First-principles data

NbWAl (I4mm) (on the lattice of VWAl) was studied in r2SCAN meta-GGA, where its resistivity from phonons at 300 K (in the basal plane) equals 35.68 μΩ cm, its resistivity from phonons at 300 K (along c) equals 28.43 μΩ cm, its electron-phonon coupling constant λ equals 0.451 and its electrons' mean free path at 300 K equals 4.939 nm.

Within DFT (PBEsol), Ba2SrIn2 (P-3m1) (remark: doubtful) is found to have a resistivity from phonons at 300 K (in the basal plane) of 103.0 μΩ cm, a resistivity from phonons at 300 K (along c) of 116.3 μΩ cm, an electron-phonon coupling constant λ of 0.346 and an electrons' mean free path at 300 K of 3.913 nm.

Within DFT (PBEsol), Pd5SnSi (P4/mmm) is found to have a resistivity from phonons at 300 K (in the basal plane) of 14.04 μΩ cm, a resistivity from phonons at 300 K (along c) of 10.18 μΩ cm, an electron-phonon coupling constant λ of 0.117 and an electrons' mean free path at 300 K of 26.12 nm.

ZrO (P-62m) (on the lattice of TiO) was studied in DFT (PBEsol), where its resistivity from phonons at 300 K (in the basal plane) equals 10.25 μΩ cm, its resistivity from phonons at 300 K (along c) equals 12.01 μΩ cm, its electron-phonon coupling constant λ equals 0.067 and its electrons' mean free path at 300 K equals 61.74 nm.

Within r2SCAN meta-GGA, MgZn5 (P-6m2) is found to have a resistivity from phonons at 300 K (in the basal plane) of 8.313 μΩ cm, a resistivity from phonons at 300 K (along c) of 8.852 μΩ cm, an electron-phonon coupling constant λ of 0.429 and an electrons' mean free path at 300 K of 14.04 nm. Experimentally, MgZn5 (phase not stated) has a resistivity of 23.697 μΩ cm (polycrystal, 313 K, electrical conductivity, deformed sample).

Within r2SCAN meta-GGA, Hf2Zr3Rh (R-3m) (in the Hf2Ti3Rh lattice) is found to have a resistivity from phonons at 300 K (in the basal plane) of 77.19 μΩ cm, a resistivity from phonons at 300 K (along c) of 53.19 μΩ cm, an electron-phonon coupling constant λ of 0.750 and an electrons' mean free path at 300 K of 2.344 nm.

Pt2Zn2Ga (P-3m1) was studied in r2SCAN meta-GGA, where its resistivity from phonons at 300 K (in the basal plane) equals 11.88 μΩ cm, its resistivity from phonons at 300 K (along c) equals 18.33 μΩ cm, its electron-phonon coupling constant λ equals 0.555 and its electrons' mean free path at 300 K equals 7.600 nm.

Within r2SCAN meta-GGA, ZrNbCGa (P-3m1) is found to have a resistivity from phonons at 300 K (in the basal plane) of 47.61 μΩ cm, a resistivity from phonons at 300 K (along c) of 41.96 μΩ cm, an electron-phonon coupling constant λ of 0.373 and an electrons' mean free path at 300 K of 6.898 nm.

SrTiPt2Al (I-4m2) was studied in r2SCAN meta-GGA, where its resistivity from phonons at 300 K (in the basal plane) equals 64.63 μΩ cm, its resistivity from phonons at 300 K (along c) equals 152.2 μΩ cm, its electron-phonon coupling constant λ equals 0.598 and its electrons' mean free path at 300 K equals 2.296 nm.

LaNiZnGa (R3m) was studied in r2SCAN meta-GGA, where its resistivity from phonons at 300 K (in the basal plane) equals 68.19 μΩ cm, its resistivity from phonons at 300 K (along c) equals 203.2 μΩ cm, its electron-phonon coupling constant λ equals 1.578 and its electrons' mean free path at 300 K equals 2.179 nm.

Within DFT (PBEsol), Ni6Ge2Si (P-62m) (+2% biaxial strain parallel to (0001), zero out-of-plane strain) is found to have a resistivity from phonons at 300 K (in the basal plane) of 20.77 μΩ cm, a resistivity from phonons at 300 K (along c) of 14.56 μΩ cm, an electron-phonon coupling constant λ of 0.246 and an electrons' mean free path at 300 K of 9.320 nm.

Within DFT (PBEsol), BaIrRhC2 (I-4m2) (in the BaIrRhB2 lattice) is found to have a resistivity from phonons at 300 K (in the basal plane) of 149.7 μΩ cm, a resistivity from phonons at 300 K (along c) of 66.00 μΩ cm, an electron-phonon coupling constant λ of 0.932 and an electrons' mean free path at 300 K of 3.158 nm.